First-principles data

With r2SCAN+rVV10, we obtain for a film of calcium iodide (0001) [P3̄m1] on Ca₄As₂O(101) [I4/mmm] a W_sep of 0.410 J/m^2, a shortest nearest-neighbor distance across the interface of 2.87 Å and a dipole potential step across the interface of 0.817 eV.
With r2SCAN+rVV10, we obtain for a film of lithium(110) [Im3̄m] on NbGa₃(001) [I4/mmm], coincidence cell 4 a W_sep of 2.21 J/m^2, a shortest nearest-neighbor distance across the interface of 2.58 Å and a ΔΦ (Li relative to NbGa₃) of -1.41 eV.
Calculations on the AlAs₁₋ₓPₓ (x = 0.25)–germanium heterointerface, pseudomorphic on AlAs₀.₇₅P₀.₂₅(110) with HSE06 with spin–orbit coupling (remark: this method failed a lab check: barrier for electrons) yield a band offset CBM(Ge) − CBM(AlAs₀.₇₅P₀.₂₅) of 0.0697 eV.
With r2SCAN+rVV10, we obtain for a film of beryllium oxide (101̄0) [P6₃mc] on ruthenium diarsenide (010) [Pnnm] a W_sep of 0.372 J/m^2, a shortest nearest-neighbor distance across the interface of 2.54 Å and a dipole potential step across the interface of -0.0631 eV.
Calculations on R-3m TlBiS2(01-12) on R-3m NaInSe2(10-14), fit 2 with r2SCAN+rVV10 yield a W_sep of 0.583 J/m^2, a shortest nearest-neighbor distance across the interface of 2.57 Å and a dipole potential step across the interface of 0.385 eV.
With r2SCAN+rVV10, we obtain for a film of RbTbS₂(101̄1) [R3̄m] on tin dioxide (100) [P4₂/mnm] a W_sep of 0.655 J/m^2, a shortest nearest-neighbor distance across the interface of 2.34 Å and a dipole potential step across the interface of -2.14 eV.
Calculations on a film of thallium antimony telluride (011̄2) [R3̄m] on molybdenum trioxide (100) [Pnma] with r2SCAN+rVV10 yield a W_sep of 0.331 J/m^2, a shortest nearest-neighbor distance across the interface of 2.88 Å and a dipole potential step across the interface of -1.76 eV.
Calculations on magnesium sulfide (100) [Fm3̄m]/tin dioxide (100) [P4₂/mnm] with r2SCAN+rVV10 with HSE06 band edges yield a band offset VBM(MgS) − VBM(SnO₂) of 2.74 eV and a band offset CBM(MgS) − CBM(SnO₂) of 3.72 eV.